crystal  space group  system  functional  remark  result
bare TiN(100) slab  -  full inhibitor layer of butyl(dimethylamino)dimethylsilane (bound by SiMe2(nBu)(NMe2) → SiC8H20N* + ½ H2), 1.78 nm² cell, 1.7 molecules per nm²  RPBE//r2SCAN+rVV10  r2SCAN+rVV10 missed its lab check on layers' densities and losses; this layer may not form  total reaction energy of the layer divided by its number of molecules 1.48 eV; reaction energy for returning the most weakly bound molecule to the layer 2.01 eV
gas-phase reaction Ru(dmbd)(CO)2 + cyclo[NHSiH2NHSiH2] → RuH(cyclo[NSiH2NHSiH2])(dmbd)(CO)2  -  second reactant: a molecular model of a silazane ring of two Si; surface modeled: silicon nitride; dmbd: 2,3-dimethylbutadiene  transition-state theory with Eckart tunneling on PBE0-D3(BJ)//ωB97X-D3(BJ)  not checked against measurements; the pair has a much lower bound form, so the molecule may stay on the site instead; a structure keeps a stray imaginary mode; part of the path wasn't followed, so the barrier may be higher  log10(k<sub>∞</sub>/cm³ molecule⁻¹ s⁻¹) at 100 °C -23.9; log10(k<sub>∞</sub>/cm³ molecule⁻¹ s⁻¹) at 200 °C -22.2; log10(k<sub>∞</sub>/cm³ molecule⁻¹ s⁻¹) at 300 °C -21.0; log10(k<sub>∞</sub>/cm³ molecule⁻¹ s⁻¹) at 400 °C -20.2
diamond cubic Si  Fd-3m  interstitial Ca, net spin 1 μB at charge +1 and 2 μB at charge 0  DFT (r2SCAN)  the spin is unsure  configuration coordinate displacement ΔQ for the +1/0 transition 0.37 amu^½ Å; largest single-atom relaxation between charge states +1 and 0 0.03 Å
clean Ge(001) 2×1  -  reaction NH3(g) → NH2* + H* (dissociative adsorption) at neighbouring atoms of two dimers in one row (bare Ge and bare Ge), 2.56 nm² cell  r2SCAN+rVV10  not checked against measurements  adsorption energy before reaction (negative if bound) -1.23 eV; reaction energy with the separated reactants as the zero of energy, to the product -0.82 eV
a-In-Ga-O (cation ratio In:Ga = 3:1)  -  O atom (bonded to 3 In and 1 Ga; 3.06 Å from the defect) at an O vacancy holding one H (charge -1; as H on metal; the missing O was bonded to 1 In and 2 Ga; nearest metals Ga at 1.7 Å, Ga at 1.9 Å, In at 2.0 Å, In at 3.2 Å and Ga at 3.2 Å)  LAK on r2SCAN geometries  such values missed their lab check; a learned potential made the glass; it may ionize in a larger cell; metals trap two of the electrons, and in HSE06 such forms are almost never as stable as charge +1  ¹⁷O quadrupolar coupling constant C_Q 2.82 MHz
gas-phase dissociation BCl2(OEt)⁻ → BCl2⁻ + OEt  -  -  ωB97M-V//ωB97X-D3(BJ)  not checked against measurements; a structure keeps a stray imaginary mode; the ion is at best metastable; a dipole-bound anion wouldn't show in this basis  reaction energy for dissociation at 0 K 4.02 eV
the gas-phase dissociation NiCp(allyl) → NiCp + allyl  -  -  ωB97M-V//ωB97X-D3(BJ)  not checked against measurements  bond dissociation energy D_0 2.81 eV
the aqueous oxidation of the Ge-Ge bond of GeH(GeH3)F-GeH3 (a cluster model of germanium) by peracetic acid  -  3 further explicit waters, etchant at 1 mol/L, multistep oxidation  ωB97M-V/SMD//B3LYP-D4  this method missed its lab check; the change with temperature is unreliable; ωB97M-V's barriers for Ge and SiGe are far above those from measured etch rates  overall free-energy barrier ΔG‡ (80 °C, largest climb from the reactants or any earlier minimum) 134.2 kJ/mol; log10 k (Eyring, per bond, k in s⁻¹, 80 °C, 1 M etchant) -7.0